First-principles data

As4CsGe2Ru7Ta4 (space group I-4m2, #119) was studied in r2SCAN+rVV10, where its density equals 9.93 g/cm^3, its ΔE vs. competing phases equals 116 meV per atom, its cohesive energy equals 6.00 eV per atom and its total density of states (TDOS) at E_F equals 0.51 per eV per atom.
L12 Pt3Pb (space group Pm-3m) was studied in r2SCAN meta-GGA, where its density equals 19.19 g/cm^3, its ΔE vs. competing phases equals 37 meV per atom, its cohesive energy equals 5.08 eV per atom and its total density of states (TDOS) at E_F equals 0.29 per eV per atom.